{"formula": "1T-HfSe₂", "sg": "P3̄m1", "xc": "PET-OMAD-S+D3(BJ) (machine-learned potential)", "c44 [GPa]": 25.54, "Hill-averaged Poisson ratio": 0.199}
{"formula": "ordered YSc₀.₅In₀.₅N₂", "sg": "R3̄m", "case": "m/n superlattice, m = 1, n = 1", "xc": "PET-MAD-S 1.6 (machine-learned potential)", "c44 [GPa]": 89.40, "Hill-averaged Poisson ratio": 0.242, "longitudinal wave speed cL in a polycrystal [km s⁻¹]": 7.078, "speed of sound (shear waves, polycrystal) [km s⁻¹]": 4.127, "Debye temperature derived from elastic moduli [K]": 575.8}
{"formula": "TaZrNbN₃", "sg": "P3m1", "xc": "PET-OMat-S (machine-learned potential)", "c44 [GPa]": 160.2, "maximum phonon frequency at Γ (simulation cell) [cm^-1]": 510.5, "Hill-averaged Poisson ratio": 0.361, "longitudinal wave speed cL in a polycrystal [km s⁻¹]": 6.311, "speed of sound (shear waves, polycrystal) [km s⁻¹]": 2.944, "Debye temperature derived from elastic moduli [K]": 439.8}
{"formula": "Janus SnSSe", "sg": "P3m1", "xc": "PBE+D3(BJ)", "c44 [GPa]": 10.87, "Hill-averaged Poisson ratio": 0.246}
{"formula": "Y₂CF", "sg": "R3̄m", "xc": "PET-MAD-S 1.6 (machine-learned potential)", "c44 [GPa]": 53.18, "maximum phonon frequency at Γ (simulation cell) [cm^-1]": 438.0}
{"formula": "TiWAlC", "sg": "P6₃mc", "xc": "PET-OMAD-S (machine-learned potential)", "c44 [GPa]": 134.6, "maximum phonon frequency at Γ (simulation cell) [cm^-1]": 691.6, "Hill-averaged Poisson ratio": 0.225, "longitudinal wave speed cL in a polycrystal [km s⁻¹]": 6.154, "speed of sound (shear waves, polycrystal) [km s⁻¹]": 3.665, "Debye temperature derived from elastic moduli [K]": 511.7}
{"formula": "ordered RbAu₃PI₀.₅Br₀.₅", "sg": "P3m1", "case": "m/n superlattice, m = 1, n = 1", "xc": "PBEsol", "c44 [GPa]": 9.93}
{"formula": "ordered CoCuAl₀.₅In₀.₅", "sg": "P3m1", "case": "m/n superlattice, m = 1, n = 1", "xc": "SevenNet-0 (machine-learned potential)", "c44 [GPa]": 45.91, "Hill-averaged Poisson ratio": 0.358, "longitudinal wave speed cL in a polycrystal [km s⁻¹]": 4.919, "speed of sound (shear waves, polycrystal) [km s⁻¹]": 2.314, "Debye temperature derived from elastic moduli [K]": 322.7}